Relaxed structures from a DFT study of these cases:
- an N vacancy with added Cl near the interface of Si3N4 on Si(001)
- an N vacancy near the interface of Si3N4 on Si(001)

They can include metastable forms and reference structures, such as a clean host or a free molecule. Learned potentials proposed many of the starting structures, and made any amorphous part.

A periodic cell (ClH18N71Si163, charge -1, net moment 1 μB), relaxed in r2SCAN:
253
Lattice="11.5491 0 0 0 11.5491 0 0.5542 0.4135 28.1478" pbc="T T T"
N 6.844 3.517 0.027
Si 6.559 8.937 0.044
N 11.388 5.01 0.074
N 6.562 10.626 0.133
H 0.076 5.984 0.224
N 4.022 3.921 0.461
N 4.156 0.223 0.577
Si 9.709 0.444 0.798
Si 9.917 4.541 0.974
Si 9.709 8.45 0.981
Si 2.462 3.452 1.135
Si 5.624 3.789 1.21
Si 2.547 11.515 1.238
Si 2.813 7.722 1.325
Si 5.645 11.407 1.412
Si 5.207 7.829 1.548
Si 9.965 2.36 2.215
Si 2.12 5.661 2.338
Si 9.766 6.375 2.375
Si 5.879 5.801 2.505
Si 9.624 10.196 2.485
Si 5.989 1.913 2.575
Si 2.164 9.634 2.576
Si 2.263 1.805 2.701
Si 5.713 9.674 2.932
Si 8.034 2.164 3.72
Si 0.185 6.057 3.698
Si 0.202 2.15 3.783
Si 7.869 6.046 3.769
Si 0.099 9.884 3.763
Si 3.962 5.773 3.886
Si 4.143 1.937 4.05
Si 7.821 9.848 3.956
Si 3.838 9.736 4.221
Si 0.191 4.111 5.105
Si 7.932 4.079 5.115
Si 0.173 7.928 5.139
Si 0.171 0.228 5.185
Si 7.895 0.275 5.22
Si 7.856 7.885 5.24
Si 4.051 3.932 5.301
Si 3.953 7.703 5.32
Si 4.004 0.129 5.485
Si 9.838 4.062 6.507
Si 9.817 7.865 6.548
Si 9.818 0.19 6.586
Si 2.07 4.039 6.564
Si 6.026 4.04 6.562
Si 5.936 7.847 6.601
Si 2.026 7.854 6.615
Si 2.016 0.212 6.683
Si 6.012 0.2 6.672
Si 9.827 2.157 7.907
Si 9.831 5.951 7.924
Si 9.822 9.786 7.935
Si 2.049 2.161 7.985
Si 5.986 2.154 7.977
Si 2.068 5.94 7.964
Si 5.983 5.942 7.963
Si 2.076 9.782 7.97
Si 5.978 9.777 7.963
Si 4.019 2.166 9.294
Si 7.926 2.157 9.303
Si 11.698 2.162 9.347
Si 11.722 5.943 9.336
Si 4.026 5.971 9.292
Si 7.915 5.956 9.303
Si 4.029 9.796 9.3
Si 7.901 9.776 9.312
Si 11.727 9.768 9.346
Si 4.033 0.201 10.6
Si 7.919 0.204 10.605
Si 11.733 0.194 10.633
Si 4.02 4.078 10.682
Si 7.902 4.066 10.701
Si 11.731 4.072 10.741
Si 11.741 7.841 10.732
Si 4.036 7.873 10.694
Si 7.913 7.859 10.686
Si 5.975 0.235 11.919
Si 2.121 0.228 11.968
Si 5.947 4.077 12.036
Si 5.983 7.849 12.041
Si 9.823 11.707 11.986
Si 2.129 4.1 12.092
Si 9.81 4.084 12.085
Si 2.127 7.86 12.108
Si 9.809 7.856 12.084
Si 6.066 9.863 13.243
Si 5.915 2.124 13.332
Si 9.842 2.089 13.301
Si 2.097 9.877 13.338
Si 2.175 2.131 13.364
Si 9.851 9.808 13.393
Si 5.931 5.948 13.487
Si 9.779 5.978 13.516
Si 2.15 5.963 13.579
Si 4.125 9.972 14.491
Si 7.887 2.002 14.562
Si 11.776 2.076 14.641
Si 7.914 9.782 14.71
Si 4.049 2.195 14.81
Si 11.764 9.876 14.786
Si 7.824 5.866 14.891
Si 11.712 6.009 14.889
Si 4.096 5.982 15.022
Si 11.65 3.935 16.034
Si 4.138 8.223 15.961
Si 4.129 11.736 16.019
Si 7.989 11.741 16.022
Si 7.877 3.755 16.065
Si 7.783 7.876 16.134
Si 11.728 0.292 16.155
Si 11.837 7.991 16.226
Si 4.095 3.962 16.461
H 9.606 9.773 17.182
Si 9.799 3.186 17.289
Si 9.744 8.28 17.31
Si 2.195 11.626 17.347
Si 1.916 4.418 17.361
Si 2.353 8.602 17.393
Si 6.093 11.691 17.375
Si 9.822 0.726 17.486
Si 5.916 8.527 17.464
Si 6.185 3.235 17.64
N 6.098 10.126 18.18
N 2.101 10.149 18.252
N 6.285 1.561 18.444
Cl 2.891 1.606 18.64
N 2.749 7.373 18.558
N 5.641 7.363 18.73
N 9.749 4.059 18.844
H 6.374 6.663 18.816
H 11.581 7.183 18.928
H 6.836 10.069 18.899
N 6.629 4.333 18.965
N 1.297 4.577 19.003
Si 4.172 6.825 19.418
N 3.99 5.093 19.463
N 11.049 9.818 19.525
Si 1.339 7.351 19.587
Si 9.764 8.634 19.622
Si 9.851 11.101 19.617
Si 8.206 4.062 19.691
Si 11.285 4.167 19.722
Si 1.166 10.209 19.79
N 8.616 9.926 20.085
Si 11.853 1.035 20.192
Si 6.404 1.669 20.215
Si 5.344 4.279 20.201
Si 2.439 4.931 20.307
N 11.821 2.738 20.535
N 1.653 8.769 20.529
N 7.802 2.611 20.633
N 5.099 2.684 20.719
N 10.307 0.516 20.93
N 1.738 6.373 20.883
H 3.96 10.258 20.903
N 9.272 7.684 21.013
N 1.471 11.456 20.993
N 8.379 5.025 21.119
H 6.058 8.598 21.112
H 9.693 1.271 21.22
N 4.158 7.177 21.194
N 10.96 4.995 21.251
N 5.982 0.525 21.5
Si 2.588 7.787 21.539
H 6.499 5.774 21.608
Si 8.299 9.13 21.61
N 5.76 5.085 21.676
Si 9.614 6.093 21.697
N 3.061 4.353 21.821
N 6.573 9.15 21.798
N 3.966 10.373 21.919
Si 11.21 3.402 21.988
Si 8.253 3.575 22.024
Si 4.874 1.755 22.158
Si 4.266 5.702 22.214
Si 5.68 10.539 22.304
Si 2.617 11.437 22.296
N 3.171 1.538 22.387
N 9.736 2.791 22.437
H 11.576 8.755 22.474
Si 2.493 3.064 22.826
H 10.989 11.52 22.817
N 11.306 7.967 23.055
N 2.417 8.097 23.138
N 0.799 2.977 23.166
N 8.94 9.493 23.239
N 9.314 6.369 23.441
N 7.937 3.787 23.746
N 5.434 2.007 23.819
Si 9.816 8.054 23.834
N 10.888 11.473 23.839
N 8.21 0.917 23.872
Si 9.066 2.402 23.941
N 4.208 5.928 23.92
Si 1.106 7.423 23.926
N 2.125 10.824 23.905
N 6.038 10.801 24.017
N 1.358 5.777 24.064
Si 9.223 11.046 24.175
H 4.436 7.903 24.267
N 3.056 3.502 24.371
H 0.576 5.253 24.439
Si 2.669 9.229 24.372
Si 6.576 0.857 24.451
Si 8.385 5.302 24.492
Si 2.81 5.18 24.733
N 4.3 8.789 24.744
Si 11.967 2.717 24.808
Si 0.784 11.508 24.802
N 7.039 6.284 24.894
Si 5.49 5.617 25.015
N 10.262 2.487 25.087
Si 4.448 2.771 25.058
Si 5.556 9.75 25.304
N 1.397 8.392 25.353
N 1.264 1.47 25.543
N 10.093 8.369 25.566
N 5.222 4.115 25.784
N 11.946 4.069 25.866
N 8.799 10.813 25.861
N 9.11 4.862 26.027
N 6.571 0.994 26.197
N 11.877 10.684 26.178
N 3.91 1.711 26.313
Si 10.315 3.708 26.25
N 6.979 8.819 26.298
Si 11.657 9.004 26.28
Si 8.817 9.203 26.359
N 2.802 5.321 26.477
Si 6.761 7.054 26.45
N 4.757 10.561 26.547
N 5.188 6.492 26.574
Si 2.288 1.701 26.934
Si 5.029 0.624 27.002
H 4.036 10.025 27.01
Si 8.001 11.92 27.03
Si 1.403 4.558 27.135
Si 4.428 5.04 27.062
H 10.306 3.258 27.643
Si 8.573 5.065 27.687
N 7.782 6.565 27.7
Si 11.996 11.049 27.845
N 9.034 1.317 27.897
N 2.039 3.17 27.931
H 2.989 8.322 28.042
N 2.032 11.871 28.002
H 7.734 2.962 28.116
H 8.379 7.296 28.076
N 8.84 8.982 28.073
N 11.605 9.215 28.054

A periodic cell (ClH18N71Si163, charge -1, net moment 1 μB), relaxed in r2SCAN:
253
Lattice="11.5491 0 0 0 11.5491 0 0.5542 0.4135 28.1478" pbc="T T T"
N 6.844 3.523 0.022
Si 6.557 8.943 0.048
N 11.385 5.015 0.075
N 6.553 10.632 0.127
H 0.086 5.982 0.244
N 4.023 3.919 0.463
N 4.152 0.225 0.575
Si 9.704 0.448 0.803
Si 9.914 4.546 0.976
Si 9.705 8.455 0.984
Si 2.462 3.453 1.14
Si 5.627 3.791 1.212
Si 2.544 11.517 1.239
Si 2.813 7.721 1.324
Si 5.641 11.41 1.413
Si 5.207 7.828 1.548
Si 9.962 2.362 2.217
Si 2.12 5.661 2.339
Si 9.764 6.377 2.377
Si 5.879 5.801 2.507
Si 9.622 10.198 2.489
Si 5.988 1.914 2.576
Si 2.162 9.632 2.573
Si 2.261 1.804 2.702
Si 5.712 9.674 2.93
Si 8.032 2.161 3.723
Si 0.184 6.053 3.699
Si 0.199 2.147 3.785
Si 7.868 6.043 3.773
Si 0.099 9.88 3.764
Si 3.961 5.77 3.886
Si 4.141 1.934 4.05
Si 7.819 9.845 3.958
Si 3.836 9.731 4.219
Si 0.19 4.107 5.108
Si 7.931 4.075 5.119
Si 0.173 7.923 5.139
Si 0.17 0.223 5.186
Si 7.893 0.271 5.223
Si 7.854 7.882 5.243
Si 4.05 3.928 5.302
Si 3.951 7.698 5.32
Si 4.002 0.125 5.483
Si 9.837 4.055 6.511
Si 9.817 7.857 6.548
Si 9.818 0.182 6.587
Si 2.069 4.032 6.567
Si 6.023 4.033 6.564
Si 2.026 7.847 6.617
Si 5.934 7.839 6.602
Si 2.016 0.206 6.684
Si 6.007 0.194 6.672
Si 9.826 2.146 7.909
Si 9.83 5.944 7.927
Si 9.822 9.776 7.933
Si 5.981 2.144 7.978
Si 2.049 2.153 7.988
Si 2.068 5.933 7.967
Si 5.981 5.934 7.964
Si 2.075 9.775 7.971
Si 5.974 9.77 7.96
Si 7.923 2.143 9.301
Si 4.018 2.156 9.301
Si 7.913 5.944 9.304
Si 11.722 5.934 9.339
Si 4.025 5.96 9.297
Si 4.027 9.784 9.303
Si 7.898 9.763 9.303
Si 11.726 9.759 9.347
Si 11.697 2.152 9.351
Si 4.033 0.188 10.605
Si 7.917 0.185 10.599
Si 11.735 0.183 10.637
Si 7.899 4.05 10.699
Si 4.018 4.068 10.69
Si 11.731 4.061 10.744
Si 11.741 7.831 10.732
Si 4.033 7.862 10.7
Si 7.907 7.85 10.682
Si 5.979 0.219 11.918
Si 2.122 0.216 11.976
Si 5.948 4.069 12.038
Si 5.982 7.831 12.045
Si 9.82 11.694 11.982
Si 2.126 4.091 12.1
Si 9.805 4.072 12.078
Si 2.123 7.838 12.114
Si 9.802 7.84 12.075
Si 6.061 9.846 13.247
Si 5.911 2.109 13.324
Si 9.847 2.075 13.294
Si 2.094 9.859 13.34
Si 2.179 2.117 13.373
Si 9.852 9.79 13.383
Si 5.915 5.936 13.497
Si 9.778 5.966 13.504
Si 2.144 5.947 13.596
Si 4.121 9.942 14.501
Si 7.889 2.011 14.552
Si 11.771 2.068 14.642
Si 7.918 9.762 14.706
Si 4.064 2.197 14.815
Si 11.758 9.834 14.786
Si 7.825 5.858 14.88
Si 11.698 5.971 14.898
Si 4.08 5.951 15.049
Si 4.138 8.19 15.973
Si 4.148 11.729 16.001
Si 7.967 11.736 15.996
Si 11.729 0.259 16.127
Si 7.876 3.759 16.067
Si 11.683 3.907 16.05
Si 7.789 7.862 16.14
Si 11.853 7.943 16.231
Si 4.057 3.937 16.48
H 9.628 9.778 17.183
Si 9.81 3.201 17.266
Si 1.908 4.728 17.294
Si 9.761 8.284 17.301
Si 2.212 11.586 17.299
Si 9.79 0.742 17.43
Si 2.351 8.583 17.407
Si 6.09 11.684 17.381
Si 5.92 8.516 17.467
Si 6.166 3.232 17.614
N 6.093 10.118 18.184
N 2.104 10.149 18.276
N 6.277 1.551 18.446
Cl 2.703 1.612 18.617
N 2.764 7.413 18.622
N 9.762 4.053 18.844
H 6.366 6.633 18.788
N 5.662 7.367 18.755
H 6.827 10.062 18.904
N 6.626 4.328 18.953
N 1.29 4.645 19.002
H 11.576 7.22 18.976
Si 4.19 6.839 19.443
N 3.996 5.112 19.475
N 11.067 9.887 19.521
Si 1.345 7.335 19.626
Si 9.791 8.661 19.607
Si 9.827 11.125 19.573
Si 8.207 4.067 19.672
Si 11.299 4.213 19.707
Si 1.195 10.16 19.809
N 8.631 9.953 20.073
Si 6.399 1.676 20.205
Si 5.347 4.283 20.19
Si 11.876 1.108 20.344
Si 2.443 4.937 20.305
N 7.801 2.619 20.629
N 11.862 2.791 20.56
N 1.636 8.759 20.589
N 5.091 2.687 20.709
N 10.297 0.587 20.858
N 1.755 6.371 20.927
H 3.97 10.274 20.886
N 9.292 7.717 21.002
N 1.459 11.467 20.971
H 9.681 1.362 21.098
N 8.377 5.044 21.097
H 6.076 8.618 21.087
N 10.955 5.033 21.246
N 4.178 7.181 21.219
N 5.979 0.534 21.498
H 6.498 5.775 21.602
Si 2.607 7.775 21.57
Si 8.309 9.151 21.6
N 5.77 5.074 21.677
Si 9.604 6.117 21.685
N 3.069 4.349 21.822
N 6.584 9.17 21.779
N 3.964 10.38 21.904
Si 11.21 3.466 22.002
Si 8.246 3.599 22.01
Si 4.871 1.766 22.152
Si 4.277 5.691 22.218
Si 5.684 10.55 22.299
Si 2.626 11.442 22.297
N 3.162 1.543 22.38
N 9.74 2.819 22.419
H 11.59 8.741 22.463
Si 2.493 3.075 22.83
H 10.998 11.498 22.821
N 11.312 7.975 23.066
N 0.796 2.995 23.168
N 2.425 8.093 23.162
N 8.946 9.513 23.228
N 9.299 6.39 23.428
N 7.938 3.802 23.734
N 5.427 2.014 23.814
Si 9.816 8.069 23.83
N 10.884 11.482 23.837
N 8.209 0.931 23.86
Si 9.066 2.417 23.924
N 4.209 5.924 23.923
Si 1.107 7.426 23.942
N 2.113 10.825 23.888
N 6.039 10.808 24.011
N 1.352 5.78 24.082
Si 9.216 11.059 24.175
H 4.438 7.913 24.263
Si 6.574 0.867 24.445
N 3.053 3.505 24.376
Si 2.669 9.232 24.385
H 0.58 5.266 24.492
Si 8.382 5.317 24.486
Si 2.811 5.184 24.74
N 4.304 8.797 24.743
Si 11.965 2.726 24.811
Si 0.781 11.516 24.804
N 7.034 6.293 24.892
Si 5.489 5.62 25.02
N 10.259 2.498 25.073
Si 4.447 2.776 25.061
Si 5.561 9.758 25.304
N 1.397 8.403 25.366
N 1.265 1.476 25.537
N 10.088 8.38 25.563
N 5.223 4.117 25.788
N 11.941 4.071 25.875
N 8.792 10.821 25.855
N 9.108 4.872 26.018
N 6.568 1.002 26.191
Si 10.306 3.713 26.246
N 11.872 10.694 26.177
N 3.908 1.715 26.311
N 6.976 8.826 26.293
Si 11.651 9.014 26.285
Si 8.812 9.211 26.359
N 2.802 5.322 26.481
Si 6.758 7.062 26.451
N 4.751 10.571 26.537
N 5.187 6.495 26.576
Si 2.288 1.705 26.936
Si 5.028 0.63 27.002
H 4.05 10.025 27.02
Si 7.996 11.928 27.029
Si 1.402 4.56 27.143
Si 4.428 5.042 27.067
H 10.281 3.254 27.633
Si 8.574 5.071 27.683
N 7.784 6.572 27.694
Si 11.991 11.057 27.848
N 9.034 1.318 27.895
N 2.039 3.171 27.932
H 2.989 8.32 28.04
N 2.03 11.874 27.999
H 7.735 2.968 28.113
H 8.379 7.303 28.075
N 8.838 8.991 28.071
N 11.6 9.224 28.054

A periodic cell (ClH18N71Si163, charge -2), relaxed in r2SCAN:
253
Lattice="11.5491 0 0 0 11.5491 0 0.5542 0.4135 28.1478" pbc="T T T"
N 6.841 3.515 0.021
Si 6.558 8.934 0.039
N 11.384 5.007 0.068
N 6.56 10.623 0.129
H 0.076 5.979 0.225
N 4.02 3.915 0.456
N 4.153 0.222 0.573
Si 9.705 0.442 0.798
Si 9.913 4.538 0.97
Si 9.706 8.448 0.979
Si 2.458 3.45 1.13
Si 5.622 3.786 1.207
Si 2.544 11.514 1.233
Si 2.812 7.717 1.32
Si 5.642 11.404 1.409
Si 5.206 7.824 1.543
Si 9.961 2.357 2.214
Si 2.118 5.657 2.334
Si 9.763 6.37 2.372
Si 5.876 5.797 2.502
Si 9.62 10.193 2.484
Si 5.985 1.909 2.572
Si 2.161 9.63 2.569
Si 2.258 1.803 2.695
Si 5.71 9.669 2.927
Si 8.029 2.159 3.719
Si 0.182 6.051 3.695
Si 0.198 2.145 3.783
Si 7.866 6.041 3.768
Si 0.097 9.878 3.76
Si 3.958 5.768 3.882
Si 4.137 1.932 4.045
Si 7.817 9.842 3.953
Si 3.834 9.729 4.216
Si 0.188 4.105 5.106
Si 7.928 4.073 5.117
Si 0.171 7.921 5.137
Si 0.168 0.221 5.184
Si 7.89 0.268 5.22
Si 7.852 7.88 5.24
Si 4.047 3.926 5.299
Si 3.948 7.697 5.318
Si 3.998 0.123 5.479
Si 9.834 4.055 6.509
Si 9.815 7.857 6.546
Si 9.815 0.181 6.584
Si 2.066 4.032 6.566
Si 6.02 4.033 6.562
Si 2.022 7.846 6.616
Si 5.931 7.839 6.6
Si 2.013 0.205 6.682
Si 6.004 0.193 6.669
Si 9.823 2.146 7.907
Si 9.826 5.944 7.926
Si 9.819 9.776 7.931
Si 5.979 2.144 7.976
Si 2.046 2.152 7.987
Si 2.064 5.933 7.967
Si 5.978 5.935 7.963
Si 2.072 9.774 7.971
Si 5.97 9.77 7.958
Si 7.921 2.145 9.3
Si 4.016 2.156 9.3
Si 7.909 5.946 9.306
Si 11.718 5.935 9.34
Si 4.021 5.961 9.298
Si 4.024 9.785 9.303
Si 7.895 9.764 9.301
Si 11.722 9.762 9.347
Si 11.694 2.154 9.351
Si 4.03 0.189 10.606
Si 7.915 0.187 10.598
Si 11.732 0.186 10.639
Si 4.015 4.068 10.69
Si 7.895 4.051 10.7
Si 11.728 4.062 10.745
Si 11.736 7.834 10.734
Si 4.029 7.863 10.702
Si 7.904 7.853 10.685
Si 5.976 0.221 11.917
Si 2.119 0.22 11.979
Si 5.945 4.067 12.039
Si 5.979 7.832 12.047
Si 9.816 11.698 11.983
Si 2.123 4.093 12.1
Si 9.801 4.075 12.079
Si 2.119 7.843 12.116
Si 9.8 7.846 12.08
Si 6.059 9.849 13.247
Si 5.91 2.108 13.328
Si 9.84 2.08 13.296
Si 2.091 9.864 13.344
Si 2.177 2.122 13.376
Si 9.851 9.798 13.39
Si 5.91 5.933 13.497
Si 9.777 5.97 13.507
Si 2.14 5.951 13.598
Si 4.119 9.954 14.502
Si 7.885 2 14.559
Si 11.767 2.07 14.642
Si 7.913 9.772 14.709
Si 4.061 2.19 14.821
Si 11.759 9.858 14.795
Si 7.82 5.855 14.881
Si 11.699 5.983 14.906
Si 4.073 5.955 15.053
Si 11.669 3.91 16.047
Si 4.134 8.198 15.967
Si 4.126 11.728 16.019
Si 7.987 11.736 16.017
Si 7.876 3.752 16.066
Si 7.787 7.864 16.131
Si 11.729 0.281 16.153
Si 11.846 7.963 16.232
Si 4.063 3.938 16.48
H 9.605 9.767 17.19
Si 9.804 3.183 17.274
Si 1.908 4.671 17.301
Si 9.749 8.273 17.305
Si 2.353 8.603 17.403
Si 2.196 11.627 17.352
Si 6.09 11.682 17.372
Si 9.82 0.725 17.479
Si 5.918 8.517 17.461
Si 6.169 3.225 17.618
N 6.098 10.116 18.178
N 2.102 10.153 18.263
N 6.286 1.548 18.444
Cl 2.883 1.604 18.644
N 2.759 7.407 18.598
N 5.655 7.362 18.741
N 9.749 4.06 18.834
H 6.363 6.632 18.784
H 6.84 10.059 18.892
N 6.622 4.325 18.955
N 1.288 4.63 18.994
H 11.582 7.207 18.952
Si 4.18 6.838 19.43
N 3.99 5.11 19.472
N 11.05 9.817 19.532
Si 1.34 7.366 19.612
Si 9.767 8.634 19.616
Si 9.857 11.105 19.61
Si 8.204 4.061 19.673
Si 11.294 4.183 19.699
Si 1.165 10.219 19.796
N 8.618 9.929 20.081
Si 11.852 1.039 20.186
Si 6.404 1.669 20.204
Si 5.341 4.28 20.19
Si 2.429 4.947 20.299
N 11.824 2.747 20.518
N 7.801 2.611 20.626
N 1.647 8.787 20.558
N 5.098 2.684 20.714
N 10.303 0.522 20.93
N 1.746 6.389 20.908
H 3.954 10.256 20.907
N 9.274 7.688 21.014
N 1.465 11.465 21.004
N 8.375 5.027 21.105
H 6.059 8.597 21.114
H 9.683 1.278 21.203
N 10.958 5.002 21.242
N 4.17 7.187 21.207
N 5.983 0.527 21.499
Si 2.6 7.801 21.549
H 6.496 5.771 21.602
Si 8.3 9.133 21.602
N 5.759 5.079 21.674
Si 9.611 6.092 21.685
N 3.056 4.356 21.815
N 6.575 9.153 21.797
N 3.965 10.375 21.922
Si 11.21 3.409 21.968
Si 8.251 3.579 22.01
Si 4.874 1.758 22.151
Si 4.265 5.7 22.206
Si 5.681 10.542 22.299
Si 2.615 11.44 22.297
N 3.174 1.54 22.39
N 9.736 2.8 22.428
H 11.58 8.735 22.444
Si 2.491 3.067 22.816
H 10.986 11.524 22.811
N 11.311 7.975 23.061
N 0.796 2.98 23.154
N 2.426 8.1 23.15
N 8.938 9.496 23.236
N 9.312 6.371 23.434
N 7.935 3.789 23.737
N 5.434 2.008 23.816
Si 9.816 8.056 23.825
N 10.887 11.475 23.834
N 8.21 0.92 23.868
Si 9.066 2.406 23.928
N 4.207 5.924 23.917
Si 1.11 7.428 23.928
N 2.127 10.827 23.912
N 6.038 10.802 24.016
N 1.357 5.781 24.066
Si 9.222 11.047 24.169
H 4.437 7.907 24.265
Si 6.576 0.86 24.445
N 3.051 3.502 24.366
H 0.572 5.256 24.43
Si 2.671 9.233 24.38
Si 8.385 5.303 24.482
Si 2.809 5.18 24.728
Si 11.965 2.719 24.796
N 4.302 8.787 24.752
Si 0.781 11.508 24.799
N 7.037 6.282 24.89
Si 5.488 5.614 25.01
N 10.261 2.488 25.076
Si 4.444 2.771 25.051
Si 5.558 9.752 25.301
N 1.399 8.393 25.361
N 1.259 1.472 25.538
N 10.091 8.368 25.562
N 5.22 4.112 25.78
N 11.944 4.068 25.86
N 8.796 10.812 25.857
N 9.108 4.861 26.021
N 6.57 0.996 26.194
Si 10.313 3.707 26.241
N 11.869 10.685 26.175
N 3.907 1.71 26.307
N 6.979 8.817 26.294
Si 11.654 9.005 26.278
Si 6.76 7.052 26.445
Si 8.816 9.202 26.353
N 2.801 5.319 26.473
N 4.759 10.562 26.545
N 5.188 6.488 26.572
Si 2.285 1.7 26.927
Si 5.027 0.626 26.998
H 4.04 10.024 27.01
Si 7.999 11.919 27.026
Si 1.401 4.556 27.129
Si 4.426 5.037 27.057
H 10.301 3.255 27.633
Si 8.572 5.062 27.68
N 7.782 6.563 27.694
Si 11.992 11.049 27.843
N 9.033 1.314 27.894
N 2.037 3.167 27.925
H 2.987 8.316 28.037
N 2.03 11.869 27.996
H 7.73 2.96 28.11
H 8.38 7.294 28.069
N 8.839 8.98 28.068
N 11.603 9.215 28.052
